Simulation summary

When W on Hf's site next to a vacancy of O in monoclinic HfO2 [P21/c] (on the O site with 4 Hf neighbours at a mean 2.20 Å, net spin 2 μB at charge 0 and 3 μB at charge -1, in a metastable form at charge -1) is calculated with HSE06 hybrid DFT, the (0/−) charge transition level above the VBM is 5.24 eV and the (0/−) charge transition level below the CBM is 0.48 eV.
We ran DD-r2SCAN on interstitial O paired with interstitial O in beta-Si3N4 (total spin moment of 0 μB in the 0 charge state and 1 μB in the -1 charge state, with a metastable structure in the -1 charge state) and found that its (0/−) charge transition level above the VBM is 2.54 eV and its (0/−) charge transition level below the CBM is 4.41 eV.
When Be substituting for Ga paired with Ca substituting for Ga in GaN (spin-polarized, total moment 1 μB at charge state +1 and 0 μB at charge state 0) is calculated with HISS (remark: this method missed its lab check), the (+/0) charge transition level above the VBM is 0.80 eV and the (+/0) charge transition level below the CBM is 3.26 eV.
When C substituting for O in monoclinic ZrO2 (O site with 3 Zr ligands, mean bond length 2.09 Å, net spin moment 1 μB when the charge is +5 and 0 μB when it is +4, metastable geometry at charge +4) is calculated with DD-r2SCAN (remark: it has rearranged away from the named sites; one charge is never the lowest (negative U)), the (5+/4+) charge transition level above the VBM is 3.05 eV and the (5+/4+) charge transition level below the CBM is 2.96 eV.
We ran HSE06 hybrid DFT on C substituting for N in h-BN [P6_3/mmc] (spin-polarized, total moment 1 μB at charge state 0 and 0 μB at charge state -1) and found that its (0/−) charge transition level above the VBM is 2.43 eV and its (0/−) charge transition level below the CBM is 3.12 eV.
We ran HSE06 hybrid DFT on C substituting for Al paired with Si substituting for Al in alpha-Al2O3 [R-3c] (most stable configuration of each charge state) (remark: not checked against measurements) and found that its (+/0) charge transition level above the VBM is 4.74 eV, its ∂(ε(+1/0) − E_VBM)/∂P is 6 meV/GPa and its d[EC − ε(+1/0)]/dP is 45 meV/GPa.
When Cu substituting for Ti in tetragonal perovskite BaTiO3 is calculated with r2SCAN with HSE06 band edges (remark: the perfect host is probably unstable at 0 K; less sure for a partly filled d or f shell; the host's gap is unsure; this method missed its lab check), the (−/2−) charge transition level above the VBM is 1.07 eV.
When Co substituting for La in hexagonal La2O3 (total spin moment of 3 μB in the -1 charge state and 2 μB in the -2 charge state, with a metastable structure in the -1 charge state) is calculated with r2SCAN meta-GGA (remark: it has rearranged away from the named sites; this method missed its lab check), the (−/2−) charge transition level above the VBM is 2.68 eV and the (−/2−) charge transition level below the CBM is 1.55 eV.
We ran DD-r2SCAN on the O–vacancy pair in diamond (C) (most stable configuration of each charge state) (remark: the spin is unsure) and found that its (0/−) charge transition level above the VBM is 2.98 eV, its ∂(ε(0/-1) − E_VBM)/∂P is 11 meV/GPa and its d[EC − ε(0/-1)]/dP is -6 meV/GPa.
We ran dielectric-dependent range-separated hybrid r2SCAN on Pb substitutional at the Sn site of freestanding single-layer 1T-SnSe2 (remark: a charge is only barely stable; such values missed their lab check) and found that its (−/2−) charge transition level above the VBM is 2.28 eV, its (−/2−) charge transition level below the CBM is 0.08 eV and its (-1/-2) charge transition level relative to the vacuum level is -4.77 eV.
When Re substituting for As in alpha-As2Se3 (occupying 4e with 3 Se neighbours at an average 2.43 Å) is calculated with HSE06 hybrid DFT (remark: a lower state may be missing; spin-orbit coupling matters here, and is left out; less sure for a partly filled d or f shell; a charge may not be stable), the (2+/+) charge transition level above the VBM is 0.24 eV and the (2+/+) charge transition level below the CBM is 1.80 eV.
We ran r2SCAN meta-GGA on Ta substituting for In in InP (most stable configuration of each charge state) and found that its (+/0) charge transition level above the VBM is 0.71 eV, its ∂(ε(+1/0) − E_VBM)/∂P is -10 meV/GPa and its d[EC − ε(+1/0)]/dP is 96 meV/GPa.
When Sn on In's site next to W on In's site in InGaZnO4 [P2/m] (with its cations ordered, on the In site with 6 O neighbours at a mean 2.19 Å and the In site with 6 O neighbours at a mean 2.19 Å, net spin 1 μB at charge +3 and 2 μB at charge +2, in a metastable form at charge +2) is calculated with r2SCAN meta-GGA (remark: the pair isn't bound at some charges; this method missed its lab check), the (3+/2+) charge transition level above the VBM is 1.56 eV and the (3+/2+) charge transition level below the CBM is 0.23 eV.
We ran DD-RSH-CAM on Na substituting for Hf in ordered Hf0.5Zr0.5O2 [Cmmm] and found that its (+/0) charge transition level above the VBM is 1.57 eV.
When the As self-interstitial in GaAs (total spin moment of 0 μB in the +1 charge state and 1 μB in the 0 charge state, with a metastable structure in the 0 charge state) is calculated with r2SCAN meta-GGA (remark: this method missed its lab check), the (+/0) charge transition level above the VBM is 0.80 eV and the (+/0) charge transition level below the CBM is 0.16 eV.
We ran HSE06 hybrid DFT on W substituting for Al in ordered In0.25Al0.75As [P-43m] (alloy with an ordered atomic arrangement) (remark: spin-orbit coupling matters here, and is left out; less sure for a partly filled d or f shell) and found that its (+/0) charge transition level above the VBM is 1.14 eV, its (+/0) charge transition level below the CBM is 1.01 eV, its (0/−) charge transition level above the VBM is 1.78 eV and its (0/−) charge transition level below the CBM is 0.37 eV.